At the SevenNet-l3i5 (machine-learned potential) level, Ge substituting for Ga in CuPt-ordered GaAlAs2 (space group R3m) (1 in 7) shows a ΔE_sub of 0.87 eV.
At the revPBE level, an As_Si center (next to 2 Mo, 5 Si and 3 W) in ordered W0.5Mo0.5Si2 (space group P21/m) (1/16 substitution) (remark: doubtful: it includes the strain energy of another functional's geometry) shows a ΔE_sub of 1.16 eV.
At the WC level, a Ta_Ti center in tetragonal O3SrTi (1/8 substitution) shows a ΔE_sub of 0.66 eV.
At the PBEsol level, a Sn_Sb center in a sheet of Ge2SbScSe5 (1/4 substitution) (remark: doubtful: it includes the strain energy of another functional's geometry) shows a ΔE_sub of -0.19 eV.
According to PET-OMat-S (machine-learned potential), Pb substituting for In (site 2 of 3) in In3Al2P4As (space group Cm) (1 in 9) has a ΔE_sub of 1.28 eV.
According to PBE, Pb substituting for Sc (next to 4 S and 2 Se) in a sheet of Sc4S3Se3 (1 in 8) has a ΔE_sub of 4.16 eV.
According to MACE-MPA-0 (machine-learned potential), a Bi_Te center in GaInSeTe (space group R3m) (1/7 substitution) (remark: doubtful: it includes the strain energy of another functional's geometry) has a ΔE_sub of 1.36 eV.
At the PBE level, Nb substituting for Mo in KMo3S3 (space group P63/m) (1 in 12) (remark: doubtful: it includes the strain energy of another functional's geometry) shows a ΔE_sub of -0.46 eV.